compound & system & functional & remark & result \\
\hline
amorphous oxide with a metal composition of In:Ga:Zn = 2:1:1 & O atom (bonded to 2 In, 1 Ga and 1 Zn; 2.89 Å from the defect) at an O vacancy holding one H (charge -1; as H on metal; the missing O was bonded to 1 In and 2 Ga; nearest metals Ga at 1.8 Å, In at 2.1 Å, Ga at 2.7 Å, In at 3.2 Å and Zn at 3.3 Å) & LAK on r2SCAN geometries & such values missed their lab check; a learned potential made the glass; it may ionize in a larger cell; metals trap two of the electrons, and in HSE06 such forms are almost never as stable as charge +1; includes a lasting rearrangement of the glass & quadrupole coupling C_Q of ¹⁷O -2.16 MHz \\
wurtzite AlN co-doped with Mg (16.7% of cation sites) and Si (16.7% of cation sites) & (0001) film, 0% epitaxial strain, one Al32Mg8Si8N48 SQS supercell & DFT (r2SCAN) & the same calculation in r2SCAN+rVV10 missed its lab check & electromechanical coupling kt² 6.3 % \\
B4 ZnO with 6.25 uncompensated O vacancies per 100 O sites & Zn48O45 supercell, zero stress & DFT-PBEsol & not checked against measurements & longitudinal sound speed along c at open circuit 5.96 km/s \\
freestanding HfO2 membrane with (110) faces and 8 cation layers, derived from the monoclinic P21/c polymorph & pristine surfaces, 2D lattice optimized, areas of the initial as-cut cell & r2SCAN+rVV10 & not checked against measurements & mean cation Bader charge in cation layer 1 (counted from the surface, mean of both faces) 2.58 e; mean cation Bader charge in cation layer 2 (counted from the surface, mean of both faces) 2.64 e; mean cation Bader charge in cation layer 3 (counted from the surface, mean of both faces) 2.65 e; mean cation Bader charge in cation layer 4 (counted from the surface, mean of both faces) 2.65 e \\
F-43m 3C-SiC with Ga impurities filling 3.7% of the Si sites (N_Ga = 1.8×10²¹ cm⁻³) & neutral dopants in a periodic supercell, undoped r2SCAN lattice parameters, without SOC & TASK on r2SCAN geometries & not checked against measurements & shift on doping of the lowest level into which the valence band edge splits -0.431 eV; spectral weight of the lowest level into which the valence band edge splits 20 %; shift on doping of the second-lowest level into which the valence band edge splits 0.208 eV; spectral weight of the second-lowest level into which the valence band edge splits 78 % \\
the reaction Ir(Cp)* + H* → Ir* + CpH* on Si-terminated IrSi(011) (axes b < a < c) & - & optB88-vdW//rev-vdW-DF2 & the same calculation in rev-vdW-DF2 missed its lab check; only an estimate, as no saddle converged & activation barrier from the separately adsorbed reactants 2.20 eV \\
5-layer stack of MoS2 in AbA BcB CaC AcA CaC stacking & stacking notation starts at the bottom, capitals mark anions & optB86b-vdW & not checked against measurements & valence band maximum relative to the vacuum above -5.530 eV; conduction band minimum relative to the vacuum above -4.558 eV \\
InGaZnO4 with an amorphous structure & O atom (neighbours In at 2.10 Å (which has 5 O), In at 2.22 Å (6 O), In at 2.24 Å (5 O), In at 2.39 Å (6 O)), quenched sample no. 2, free of defects & DFT (r2SCAN) & not checked against measurements; a learned potential made the glass & initial-state O 1s binding-energy shift (relative to its element's mean in the defect-free film) 0.42 eV \\
reaction AlH(CH3)2Cl* + Rh(CO)2* → Rh(CH3)(CO)2* + AlH(CH3)Cl* on the Al/Rh-terminated RhAl(110) surface & - & harmonic transition-state theory on RPBE//rev-vdW-DF2 & the barrier may be far too high, as the path may not begin at the reactant's lowest pose & log10 of the backward rate constant in s⁻¹ (300 °C, per site at unit coverages) 0.8 \\
sapphire (Al2O3) & complex formed by a carbon-for-oxygen substitution and a gallium-for-aluminum substitution (C_O–Ga_Al), defect charge of -2 & DFT (r2SCAN) & - & Bader charge of Al (one atom 0.9 Å from the defect's centre) 2.46 e; Bader charge of O (one atom 1.5 Å from the defect's centre) -1.65 e; Bader charge of O (one atom 2.1 Å from the defect's centre) -1.70 e; Bader charge of Al (one atom 2.2 Å from the defect's centre) 2.49 e; Bader charge of O (one atom 2.3 Å from the defect's centre) -1.65 e; Bader charge of Al (one atom 2.6 Å from the defect's centre) 2.48 e \\
amorphous-phase CaMgSi2O6 & reaction Mg-O + H2O → Mg-OH + H-O of one molecule with one Mg-O bond, at one 2.02 Å bond picked for a low transition state and for a low product, with the attacked Mg bonded to 5 O, and the leaving O to 1 Si, 1 Mg and 1 Ca at angles of 88° and 118° to the bond & PBE0-D3(BJ) on r2SCAN+rVV10 geometries & barely checked against measurements; a learned potential made the glass; other bonds change too; probably about 0.2 eV too low, to judge by coupled cluster on molecules; the search is unsure in glasses with a metal; includes the molecule's move from another atom, where it may react more easily; the attacked bond doesn't fully break & activation barrier (from the molecule's lowest state beside the bond) 0.35 eV \\
amorphous Si3N4, surface groups: 4.3 NH2/nm² + 4.3 NH/nm² & reaction N-H* + Hf(OtBu)4 → N-Hf(OtBu)3* + tBuOH (Hf(OtBu)4 = tetrakis(tert-butoxo)hafnium) at a full inhibitor layer of acetylacetone (enol) (bound by Hacac + NH2* → C5H7O2* + NH3; 3.4 per nm²), less one molecule per cell,, lateral cell area 1.16 nm², under 10 Pa of gas & transition-state theory on HSE06-D3(BJ)//r2SCAN+rVV10 & not checked against measurements; a higher saddle may lie on the way; crowded by its periodic images; its edge-sharing tetrahedra may be unusually reactive; one patch of a glass that a learned potential made; the slab has a lower form; with estimated vibrations & log10 of the net rate per site in s⁻¹, ignoring competing reactions (150 °C) -41.5; log10 of the net rate per site in s⁻¹, ignoring competing reactions (250 °C) -34.9; log10 of the net rate per site in s⁻¹, ignoring competing reactions (350 °C) -30.4 \\
intermediate state in Si-O bond cleavage by OH⁻(aq) in SiO2 represented by the cluster Si(OH)3-OSi(OH)3 & 4 further explicit waters, etchant at 1 mol/L, associative path; at this point: adduct & B3LYP-D4/C-PCM & - & Si-O distance (bond to the leaving group) 1.675 Å \\
gas-phase ion-pair formation e⁻ + SiH2Ph → SiH2⁻ + Ph⁺ + e⁻ & - & CCSD(T)//ωB97X-D3(BJ) & not checked against measurements & thermochemical threshold energy at 0 K 10.41 eV \\
a-InZnO (In:Zn = 1:3) & Zn atom (with a share of the trapped electrons; neighbours O at 2.00, 2.01 and 2.28 Å; nearest metal Zn at 2.59 Å; 1.69 Å from the defect) at an O vacancy (charge 0; the missing O was bonded to 1 In and 3 Zn; nearest metals Zn at 1.7 Å, Zn at 1.9 Å, In at 2.2 Å, Zn at 2.4 Å and Zn at 3.1 Å) & LAK on r2SCAN geometries & such values missed their lab check; a learned potential made the glass; it may ionize in a larger cell & quadrupole coupling C_Q of ⁶⁷Zn 21.1 MHz; field-gradient asymmetry η 0.49 \\
clean Cu(111) & reaction AcOH → OAc* + H* (by O-H scission; AcOH = acetic acid), cell footprint 0.88 nm² & rev-vdW-DF2//r2SCAN+rVV10 & not checked against measurements & reaction energy (from the separated reactants to the adsorbed products) -0.72 eV \\